DFT results

Within DFT (r2SCAN), neutral interstitial rhodium in hexagonal SrRh₆SiAs₃ (space group P6̄m2, no. 187) (33-atom cell) is found to have a DOS near E_F (about ±0.4 eV) of 0.410 states/eV per atom.
A neutral silicon vacancy defect (site 2 of 2) in hexagonal Cu₂Si (space group P6̄2m, no. 189) (27-atom cell) was studied in hybrid DFT (HSE06), where its DOS near E_F (about ±0.4 eV) equals 0.224 states/eV per atom.
Within OFR2, neutral magnesium on the copper site (site 4 of 4) in monoclinic Mg₃YCu₈ (space group Cm, no. 8) (36-atom cell) is found to have a DOS near E_F (about ±0.4 eV) of 0.457 states/eV per atom.
hexagonal Sc₃Pd₂Zn₃ (space group P6̄2m, no. 189) was studied in DFT (PBEsol), where its DOS near E_F (about ±0.4 eV) equals 0.670 states/eV per atom.
A neutral strontium vacancy defect (11-fold site) in trigonal Sr₆RhGa₂ (space group P31m, no. 157) (27-atom cell) was studied in hybrid DFT (HSE06), where its DOS near E_F (about ±0.4 eV) equals 0.566 states/eV per atom.
Within r2SCAN+SOC, zinc on the silicon site in tetragonal Y₂Pd₅Si₂ (space group P4/mmm, no. 123) (1 in 8) is found to have a DOS near E_F (about ±0.4 eV) of 0.355 states/eV per atom.
Within DFT (PBEsol), orthorhombic Sr₅Ag₂Zn (space group Fmmm, no. 69) is found to have a DOS near E_F (about ±0.4 eV) of 0.798 states/eV per atom.
Aluminum on the palladium site (11-fold site) in hexagonal Pd₂Si (space group P6̄2m, no. 189) (2.78% Al) was studied in DFT (PBEsol), where its DOS near E_F (about ±0.4 eV) equals 0.161 states/eV per atom.
Neutral interstitial rubidium in tetragonal Rb₃PtO₄ (space group I4/mmm, no. 139) (32-atom cell) was studied in BEEF-vdW, where its DOS near E_F (about ±0.4 eV) equals 0.934 states/eV per atom.
Within DFT (r2SCAN), Zn substituting for Al (next to 6 Al, 2 Cu and 4 W) in W2RuCuAl4 (space group Pmm2) (1 in 16) (remark: doubtful: the cells may differ in a second way, such as a distortion that only some of them made, so their differences needn't come from the stated change) is found to have a DOS near E_F (about ±0.4 eV) of 0.487 states/eV per atom.
tetragonal YNbSn (space group P4/nmm, no. 129) was studied in SCAN+rVV10, where its DOS near E_F (about ±0.4 eV) equals 0.766 states/eV per atom.
Within DFT (r2SCAN), tetragonal InCu₅Ga₂ (space group I4/mmm, no. 139) is found to have a DOS near E_F (about ±0.4 eV) of 0.218 states/eV per atom.
Within DFT (LDA), tetragonal Mn₂PdNi₉ (space group P4/mmm, no. 123) is found to have a DOS near E_F (about ±0.4 eV) of 1.484 states/eV per atom, a near-E_F spin polarization of -1.72 % and a maximum local spin moment of 2.843 Bohr magnetons.
Neutral copper on the silicon site in hexagonal Sc₃Cu₄Si₂ (space group P6̄2m, no. 189) (27-atom cell) was studied in BEEF-vdW, where its DOS near E_F (about ±0.4 eV) equals 0.614 states/eV per atom.
A neutral nickel vacancy defect (site 3 of 5) in tetragonal MnFeNi₁₄ (space group P4/mmm, no. 123) (32-atom cell) was studied in r2SCAN+rVV10, where its DOS near E_F (about ±0.4 eV) equals 0.930 states/eV per atom, its near-E_F spin polarization equals -68.03 %, its total spin moment m_s of the cell equals 32.71 Bohr magnetons and its maximum local spin moment equals 3.587 Bohr magnetons.
La3Ni4Ga2 (space group C2/m) was studied in hybrid DFT (HSE06), where its DOS near E_F (about ±0.4 eV) equals 0.586 states/eV per atom.
Within WC, neutral palladium on the tungsten site in tetragonal WPd₆Zn (space group P4/mmm, no. 123) (32-atom cell) is found to have a DOS near E_F (about ±0.4 eV) of 0.689 states/eV per atom.
A neutral Pd vacancy (next to 3 Au, 4 Pd and 5 Pt) in Pt3Pd4Au (space group C2/m) (32-atom cell) was studied in DFT (r2SCAN), where its DOS near E_F (about ±0.4 eV) equals 1.396 states/eV per atom.
Within DFT (LDA), zinc on the indium site in hexagonal MgZr₄InC₂ (space group P6̄m2, no. 187) (1 in 4) is found to have a DOS near E_F (about ±0.4 eV) of 0.614 states/eV per atom.
Sr3Ti2AlO9 (space group P-3m1) was studied in HSE12s, where its DOS near E_F (about ±0.4 eV) equals 0.315 states/eV per atom.
A neutral palladium vacancy defect (site 1 of 4) in tetragonal Pd₉AuSn₂ (space group P4/mmm, no. 123) (24-atom cell) was studied in MS1, where its DOS near E_F (about ±0.4 eV) equals 0.765 states/eV per atom.
cubic HfPtNi₄ (space group F4̄3m, no. 216) was studied in PBEsol+SOC, where its DOS near E_F (about ±0.4 eV) equals 1.113 states/eV per atom.
orthorhombic Ti₄Ni₂P₃ (space group Amm2, no. 38) was studied in mBEEF, where its DOS near E_F (about ±0.4 eV) equals 0.538 states/eV per atom.
Within hybrid DFT (HSE06), lithium on the gold site in monoclinic La₆AuGa (space group C2/m, no. 12) (1 in 4) (remark: doubtful: the cells may differ in a second way, such as a distortion that only some of them made, so their differences needn't come from the stated change) is found to have a DOS near E_F (about ±0.4 eV) of 1.019 states/eV per atom.